harmonic transition-state theory on r²SCAN+rVV10//rev-vdW-DF2 predicts that the reaction SiBr2I* → SiBr2* + I* on Si-terminated C54-TiSi2(111) (remark: the same calculation in rev-vdW-DF2 missed its lab check on barriers) has a 200 °C forward rate constant, log10(k/s⁻¹) of 11.6, a 300 °C forward rate constant, log10(k/s⁻¹) of 11.7, a 400 °C forward rate constant, log10(k/s⁻¹) of 11.8 and a base-10 logarithm of the per-site reverse rate constant in s⁻¹ at 300 °C and unit coverages of 9.8. PW6B95-D3(BJ)//ωB97X-D3(BJ) predicts that the reactant complex of the gas-phase silylation Cu(iPr-amd) + Si2H6 → Cu(SiH3) + SiH3N(C(CH3)(NCH(CH3)2))(CH(CH3)2) (singlet; iPr-amd: N,N'-diisopropylacetamidinate) (remark: not checked against measurements) has a 298 K enthalpy referenced to the isolated reactants of -100.7 kJ/mol. RPBE//rev-vdW-DF2 gives the surface reaction Al(CH3)F2_ads → AlF2_ads + CH3_ads at the Al/Ir-terminated (110) surface of IrAl (remark: this method puts whole depositions too far uphill) a ΔrE for separately adsorbed species of -0.04 eV. HSE06 predicts that near-interfacial oxygen vacancy in the Al2O3/Al0.25Ga0.75N(0001) system (0.8 Å into the amorphous Al2O3 from interface 1, the Ga face, (0001), of Al0.25Ga0.75N against Al2O3, total charge 0, reaction: the O vacancy + H2 → 2 H on its cations) (remark: one path at one site in one model; an end point may not be fully relaxed; the path dips below its end; the products have a lower arrangement; not checked against measurements) has an energy of reaction (final minus initial state) of -0.30 eV. ωB97M-V//ωB97X-D3(BJ) predicts that the gas-phase dissociative electron attachment e⁻ + B(OiPr)2 → B(OiPr) + OiPr⁻ (remark: not checked against measurements) has a thermochemical reaction threshold ΔE(0 K) of 1.80 eV. RPBE//r²SCAN+rVV10 predicts that the reaction NH3(g) → N(surface) + 3/2 H2(g) on initially bare Ir(111), after adsorbing 3.9 N per nm² (0.76 nm² cell) (remark: r2SCAN+rVV10 missed its lab check) has a mean energy change of the reaction on going from zero to this coverage of 1.06 eV. HSE06 gives N on O's site in amorphous In-Ga-Zn oxide (In:Ga:Zn = 1:2:1) (at an O site originally bonded to Ga at 1.84 Å, Zn at 1.88 Å, Ga at 1.88 Å) (remark: a learned potential made the glass; not checked against measurements, and a related check on crystals missed; the RPA puts such levels lower in energy; one site in one model; may include the glass's own relaxation) an Ec − ε(+/-) of 0.52 eV. transition-state theory on rev-vdW-DF2//r²SCAN+rVV10 gives bis(ethylcyclopentadienyl)ruthenium adsorbed on a full inhibitor layer of aniline (bound by aniline + OH* → C6H6N* + H2O; 4.2 per nm²), less one molecule per cell, on OH-terminated amorphous HfO2 (6.7 OH nm⁻²) (1.19 nm² surface unit cell) (remark: not checked against measurements; one patch of a glass that a learned potential made; with estimated vibrations) an Arrhenius Ea for molecular desorption at 250 °C of 0.57 eV, a log10 of the rate constant for non-dissociative desorption in s⁻¹ at 150 °C of 11.4 and a log10 of the rate constant for non-dissociative desorption in s⁻¹ at 250 °C of 12.7. transition-state theory on rev-vdW-DF2//r²SCAN+rVV10 gives the reaction O-H* + Ru(tmm)(CO)3 → O-Ru(CO)3(tmm·H)* (Ru(tmm)(CO)3 = tricarbonyl(trimethylenemethane)ruthenium) on hydroxylated monoclinic ZrO2 (-111) surface with a bridging OH density of 4.5 nm⁻² (1.33 nm² periodic slab, gas held at 10 Pa) (remark: this method missed its lab check on sticking probabilities; a lower path may exist; with estimated vibrations) an Arrhenius activation energy of the reaction from the adsorbed state at 250 °C of 0.93 eV, a log10 of the surface reaction rate constant relative to the adsorbed state, k in s⁻¹, T = 250 °C of 4.1, a log10(k_rev/s⁻¹) at 250 °C of 5.6 and a log10 of the site-normalised forward rate (s⁻¹) at 250 °C, reverse step neglected of -4.6. HSE06 predicts that single Bi adatom on a freestanding 1T-SnSe2 monolayer (remark: depends on the cell's size; the carrier is lower when delocalised; such values missed their lab check) has an acceptor ionization energy (0/-) of 2.03 eV, an Ec − ε(0/-) of -0.51 eV and a (0/-1) charge transition level relative to the vacuum level of -4.55 eV. PBEsol predicts that Ag at the Σ9 symmetric tilt grain boundary with [1-10] tilt axis and (114) habit plane in fcc Cu (A = 1.08 nm² per solute) (remark: only its sign in r2SCAN was checked against measurements) has a Rice-Wang strengthening energy per solute atom (positive = strengthening, negative = embrittling), solute left at its as-cleaved site of -0.13 eV. optB88-vdW//rev-vdW-DF2 predicts that CH3NH2/RhAl(110) with mixed Al/Rh termination (remark: the same calculation in rev-vdW-DF2 missed its lab check) has an adsorption energy (negative values indicate binding) of -1.11 eV and an energy of formation from CH4(g), NH3(g) and H2(g) of -0.08 eV. PBEsol predicts that (Ga, Sb) co-doped rutile TiO2 with 4 Ga and 4 Sb on Ti sites in 8 formula units (stress-free P-421m cell, most stable ordering found, in the frame of the ideal rutile cell with a ≤ b) (remark: the same calculation in PBEsol on the r2SCAN+rVV10 structure missed its lab check; the gap is narrow, which makes responses unsure) has an ion-clamped dielectric constant in the a direction of 4.59, an optical dielectric constant along the b axis of 4.59 and an ε^∞_cc of 4.89. RPBE//rev-vdW-DF2 predicts that Al(acac)I2 adsorbed on Al-terminated θ-CuAl2(001) (acac: acetylacetonate) (remark: the same calculation in rev-vdW-DF2 missed its lab check; an adsorbate has partly split) has an adsorption energy (negative values indicate binding) of -0.49 eV and a formation energy E_f with respect to solid aluminum and gaseous CH4, H2O, HI and H2 of 2.03 eV. harmonic transition-state theory on r²SCAN+rVV10//rev-vdW-DF2 gives the dissociation of adsorbed SiHOH into adsorbed OH and SiH on the Si-terminated Mo5Si3(110) surface (remark: the same calculation in rev-vdW-DF2 missed its lab check on barriers) a 200 °C forward rate constant, log10(k/s⁻¹) of 2.7, a 300 °C forward rate constant, log10(k/s⁻¹) of 4.3, a 400 °C forward rate constant, log10(k/s⁻¹) of 5.4 and a base-10 logarithm of the per-site reverse rate constant in s⁻¹ at 300 °C and unit coverages of 5.3. LDA on r²SCAN+rVV10 geometries gives hydrogen substituting for oxygen at the 180-degree domain wall on (21-30) in wurtzite ZnO (stepped IDB* (a kink each 2½ cells), propagating through movement of those kinks, net defect charge +1, one defect in each 89 Å² of wall) (remark: not checked against measurements) an energy barrier for moving the defect-free domain wall over the same wall area of 0.524 eV.